r2SCAN+rVV10//rev-vdW-DF2 run on tetragonal molybdenum disilicide (MoSi2) (I4/mmm, tetragonal), (102) surface, outer planes as cut: Mo/Si/Si/Mo at depths of 0.0/0.4/0.8/1.2 Å, axes: 3.2 × 3.2 × 7.9 Å (remark: not checked against measurements) finished: specific surface energy (at mid-range chemical potentials) = 3.4 J/m²
rev-vdW-DF2//r2SCAN+rVV10 run on amorphous HfO2 with 6.7 OH per nm², reaction [C4H9S]* + Ru(EtCp)2 → EtCp* + [C4H9S]Ru(EtCp) (Ru(EtCp)2 = bis(ethylcyclopentadienyl)ruthenium) at a full inhibitor layer of butanethiol (bound by BuSH + OH* → C4H9S* + H2O; 3.3 per nm²), less one molecule per cell,, 1.19 nm² cell (remark: not checked against measurements; a lower path may exist; from a constrained structure, not a true saddle; one patch of a glass that a learned potential made; the constraint may raise the top; the true top may be higher) finished: ETS − E(separated reactants) = 3.01 eV, activation barrier from the adsorbed state = 4.01 eV
r2SCAN+rVV10 run on 4H-SiC(000-1) with all other sites capped by H, reaction SiCl3CH3(g) → SiCl2CH3* + Cl* (dissociative adsorption) at two neighbouring top atoms (bare C and bare C), 0.98 nm² supercell (remark: this method missed its lab check on barriers; a spin crossing wasn't calculated) finished: activation energy from the adsorbed state = 1.10 eV, saddle-point energy relative to the separated reactants = 0.67 eV, reverse reaction barrier = 3.04 eV, energetic span of the reaction path (largest rise from any state to a later one) = 1.10 eV
DFT-PBEsol run on wurtzite GaN with Zn on 16.7% of the cation sites and Si on 16.7% of the cation sites, (0001) film at +2% biaxial strain, one quasi-random Ga32Zn8Si8N48 cell (remark: not checked against measurements) finished: kt² = 2.7 %